Computed values

| Formula | Space group | Method | Remark | Energy of mixing from Cr3IrN and Fe3IrN in the Pm-3m structure [meV/atom] |
|---|---|---|---|---|
| Cr5FeIr2N2 | I4/mmm | PET-OMat-S (machine-learned potential) | doubtful: the cell and its end members may not have kept one structure | 0.326 |